| crystal | space group | method | permittivity at 633 nm (ε1) | permittivity at 633 nm (ε2) |
|---|---|---|---|---|
| Sn5Te7 | P-3m1 | r2SCAN+rVV10 | 9.5 | 15 |
| La10Sn4N3 | I4/mmm | r²SCAN | 4.5 | 14 |